La(iPrCp)3 adsorbed on bare Cu(111) (adsorbed without dissociation, 0.67/nm²) was studied in rev-vdW-DF2, where its shortest bond from adsorbate C to surface Cu equals 2.39 Å.